Calculated properties

Calculations on tetragonal zirconium cobalt phosphide ZrCo₂P₂ (#139) with r2SCAN (remark: metallic, and in good metals electrons carry most of the heat) yield a bulk over shear modulus of 1.76, a longitudinal sound speed of 7.12 km/s, a transverse sound speed of 4.05 km/s, a mean sound speed of 4.50 km/s, a Debye temperature of 576 K and a minimum lattice thermal conductivity of 1.6 W/(m K).

Calculations on tetragonal Ti-Pd-Au compound Ti₄PdAu (#123) with r2SCAN yield a formation energy of -0.4 eV/atom.

Calculations on Ta₆Co₁₆Si₇ G phase with r2SCAN yield a nearest neighbours (Co–Si) of 2.27 Å and a nearest neighbours (Ta–Co) of 2.71 Å.

Calculations on orthorhombic cesium gold hydride Cs₄AuH₃ (#47) with r2SCAN+rVV10 yield an energy above hull of 58 meV/atom, a cohesive energy of 1.99 eV/atom, a density of 4.26 g/cm³ and a formation energy with spin-orbit coupling of -0.233 eV/atom.

Calculations on rhombohedral lithium silver manganese chloride LiAgMn₂Cl₆ (#146) with r2SCAN+U yield an electron density of states mass of 0.41 m_e, an effective density of conduction states at 300 K of 6.7e+18 per cm³, a distance to the next conduction band of its spin of 0.35 eV, a distance to the conduction bottom of the other spin of 0.01 eV, a hole mass of 6.7 m_e and a hole density of states mass of 4.7 m_e.

With r2SCAN, we obtain for monoclinic V-Cr-Ga compound V₄CrGa (#12) a log moment slope with log volume of 4.77 and a hydrostatic bulk modulus of 121 GPa.

Calculations on monoclinic thallium copper ruthenium fluoride Tl₂Cu₃RuF₁₂ (#12) with r2SCAN+U yield a field gradient Vzz (Tl) of 3.39 ×10²¹ V/m², a field gradient's asymmetry (Tl) of 0.29, a field gradient Vzz (Ru) of 21.3 ×10²¹ V/m², a field gradient's asymmetry (Ru) of 0.94, a quadrupole coupling size (Ru) of 237 MHz and a highest NQR line (Ru) of 63.2 MHz.

Calculations on monoclinic calcium palladium chloride Ca₂PdCl₈ (#12) with r2SCAN+rVV10 shifted to the HSE06 gap yield a refractive index at long wavelengths of 2.12, an electronic permittivity of 4.48, a refractive index at 589 nm of 2.54, a birefringence at long wavelengths of 0.194, a birefringence at 589 nm of 0.631 and an onset of direct absorption at 1 per μm of 2.22 eV.

With r2SCAN, we obtain for hexagonal Ti₅Si₃B (#193) a bulk modulus of 160 GPa.

With r2SCAN, we obtain for tetragonal strontium gold silicide SrAu₂Si₂ (#139) a colour CIELAB (L*) of 72, a colour CIELAB (a*) of 3, a colour CIELAB (b*) of -5 and a colour CIELAB (C*) of 6.

Calculations on orthorhombic potassium sodium aluminum arsenide K₂NaAlAs₂ (#72) with r2SCAN+rVV10 shifted to the HSE06 gap yield a calculated onset above band gap of 0.27 eV, an onset of direct absorption at 10 per μm of 2.82 eV, a direct absorption at 589 nm of 0.00 per μm and an efficiency of an ideal solar cell 0.5 μm thick by direct absorption of 15.2 %.

With r2SCAN, we obtain for SrPdF6 (R-3m) an electron density of states mass of 15 m_e, an effective density of conduction states at 300 K of 1.4e+21 per cm³, a distance to the next conduction band of 0.00 eV, a hole mass of 5.3 m_e, a hole density of states mass of 12 m_e and an effective density of valence states at 300 K of 1e+21 per cm³.

Calculations on rhombohedral Ba-Ag-Au-Sn compound BaAgAu₄Sn₂ (#166) with r2SCAN yield a nearest neighbours (Au–Sn) of 2.81 Å, a nearest neighbours (Ag–Au) of 2.82 Å and a nearest neighbours (Ba–Au) of 3.41 Å.

Calculations on tetragonal calcium nickel silicide CaNi₄Si₂ (#136) with r2SCAN yield a field gradient Vzz (Ca) of -1.07 ×10²¹ V/m², a field gradient's asymmetry (Ca) of 0.01, a quadrupole coupling size (Ca) of 1.05 MHz, a highest NQR line (Ca) of 0.225 MHz, a field gradient Vzz (Ni) of -1.37 ×10²¹ V/m² and a field gradient's asymmetry (Ni) of 0.93.

With r2SCAN, we obtain for Sc3PtC (Imma) a bulk modulus of 121 GPa.

With r2SCAN, we obtain for Ag3Au2Zn2 (Immm) a calculated band gap of 0.0 eV.

With r2SCAN+rVV10, we obtain for Sn2O(C4O4)·H2O (C2/m) a hole mass (at 10° from the normal to the bc plane) of 2.3 m_e and a hole mass (across that direction) of 0.63 m_e.

With r2SCAN+rVV10, we obtain for AcPuSe2 (R-3m) a volume of 28 Å³/atom.

With r2SCAN, we obtain for hexagonal aluminum tantalum sulfide AlTa₄S₈ (#194) a volume of 18 Å³/atom.

With r2SCAN, we obtain for orthorhombic La-Cu-Al compound La₂Cu₅Al₅ (#47) a resistivity times mean free path along worst axis of 17.8 ×10⁻¹⁶ Ω m².

With r2SCAN shifted to the HSE06 gap, we obtain for orthorhombic sodium copper fluoride Na₂CuF₅ (#44) a refractive index at long wavelengths of 1.50, an electronic permittivity of 2.26, a refractive index at 589 nm of 1.55, a birefringence at long wavelengths of 0.137, a birefringence at 589 nm of 0.184 and a Abbe number of 15.

With r2SCAN, we obtain for Mg4Rh5Zn (P4/mmm) a reflectance (450 nm) of 50 %, a reflectance (550 nm) of 50 %, a reflectance (633 nm) of 53 % and a reflectance (650 nm) of 56 %.

With r2SCAN+rVV10 shifted to the HSE06 gap, we obtain for C10H12N2O3S (P-1) an onset of direct absorption at 1 per μm of 3.24 eV, a calculated onset above band gap of 0.06 eV, an onset of direct absorption at 10 per μm of 3.24 eV, a direct absorption at 589 nm of 0.00 per μm and an efficiency of an ideal solar cell 0.5 μm thick by direct absorption of 2.5 %.

With r2SCAN, we obtain for Pt7InGe2 (I4/mmm) an interband ε2 (3 eV) of 12 and an interband ε2 (5 eV) of 6.7.